According to r2SCAN meta-GGA, the (001) facet of Au3Ca5 (space group I4/mcm) (outermost layer Au, subsurface 2 Ca) has a work function of 3.29 eV.
At the r2SCAN+rVV10 level, the (110) surface of Cd4Te3Se (space group P-43m) (ending in Cd over 2 Te, from the bulk band edges) shows an ionization energy of 5.63 eV.
At the r2SCAN meta-GGA level, MoGd6O12 (space group R-3) shows a nearest neighbours (Mo–O) of 1.94 Å and a nearest neighbours (Gd–O) of 2.22 Å.
According to r2SCAN with HSE06 band edges, interstitial Se in Zn3BeSe4 (space group P-43m) has a transition level above valence band (+2/+1) of 0.24 eV, a transition level below conduction band (+2/+1) of 2.74 eV, a transition level above valence band (+1/0) of 0.47 eV, a transition level below conduction band (+1/0) of 2.52 eV, a transition level above valence band (0/-2) of 2.49 eV and a transition level below conduction band (0/-2) of 0.49 eV.
At the r2SCAN+rVV10 level, InTl3S2 (space group C2/m) shows a formation energy of -0.40 eV per atom.
At the r2SCAN meta-GGA level, a neutral O vacancy defect in CdPb2TeO6 (space group C2/c) (8f (0.16, 0.05, 0.85), under oxygen-rich growth conditions) shows a formation energy of 2.58 eV.
At the HSE06 hybrid DFT level, migration of the Ta interstitial in zinc-blende ZnSe (doubly positive, unpaired electrons: 3) (remark: If the spin changes on the way, to 1 unpaired electrons, the barrier in r2SCAN could be as low as 1.30 eV; this method missed its lab check) shows a migration barrier (in all three dimensions) of 1.84 eV.
According to HSE06 hybrid DFT, a B vacancy defect in γ-lithium metaborate has a transition level above valence band (-2/-3) of 3.33 eV and a transition level below conduction band (-2/-3) of 5.88 eV.
At the r2SCAN+rVV10 level, the (001) surface of AsO2 (space group Pnma) (ending in 2 O (out of AsO2) over As, As (out of AsO2), 2 O, 2 O, AsO2, As, As and AsO2) shows an outer atoms move out from slab middle (O) of -0.26 Å.
According to r2SCAN with HSE06 band edges, an O vacancy defect in Co3YO6 (space group C2/m) (Wyckoff position 8j (0.23, 0.33, 0.69)) has a zero phonon line (electron capture at charge +1) of 2.54 eV, a relaxation energy (electron capture at charge +1) of 0.30 eV, a mean phonon energy (electron capture at charge +1) of 54 meV, a lower bound on the Huang Rhys factor (electron capture at charge +1) of 5.5, a classical barrier to nonradiative capture (electron capture at charge +1) of 4.26 eV and an emission peak if radiative (electron capture at charge +1) of 2.25 eV.
At the r2SCAN meta-GGA level, the (001) facet of TaSc5C4 (space group C2/m) (outermost layer a half-occupied layer of Sc, subsurface Sc and C) shows a surface energy of 1.65 J/m².
According to r2SCAN+rVV10, the (001) facet of SnBa3P3 (space group P21/c) (outermost layer Ba, subsurface Ba and Sn, from the bulk band edges) has an ionization energy of 2.79 eV.
At the r2SCAN+rVV10 with HSE06 band edges level, Bi vacancy in La3Cu3Bi4 (space group I-43d) shows a transition level above valence band (0/-1) of 0.17 eV and a transition level below conduction band (0/-1) of 0.36 eV.
At the r2SCAN+rVV10 level, the (110) facet of UP4S12 (space group I41/a) (outermost layer a half-occupied layer of S, subsurface a half-occupied layer of S, S, P, P, S, S, S, U, S, S, S, P, P, S and 2 S) shows a moment within spheres of topmost atoms (U) of 1.91 μB.
At the r2SCAN+rVV10 level, a neutral Zn vacancy defect in Zn2HgSe3 (space group Cc) (4a position, fractional coordinates 0.0, 0.42, 0.0, zinc-rich environment) shows a formation energy of 3.23 eV.
At the HSE06 hybrid DFT level, Cl on Se's site in 2H-WSe2 (space group P63/mmc) shows a transition level above valence band (+1/0) of 1.23 eV and a transition level below conduction band (+1/0) of 0.29 eV.